We ran r2SCAN ΔSCF on r2SCAN+rVV10 geometries on a Sn atom (bonded to 4 N) of intact adsorbed Sn(NMe2)4 on α-cristobalite SiO2(101) slab with a surface F density of 4.9 atoms/nm² (coverage 0.61 per nm²) (remark: not checked against measurements) and found that its Sn 3d5/2 BE shift referenced to Sn bonded to 4 N in the free tetrakis(dimethylamino)tin molecule is 1.22 eV, its initial-state part of the Sn 3d5/2 shift (relative to Sn bonded to 4 N in gaseous Sn(NMe2)4) is 1.80 eV and its final-state (screening) part of the Sn 3d5/2 shift (relative to Sn bonded to 4 N in gaseous Sn(NMe2)4) is -0.58 eV.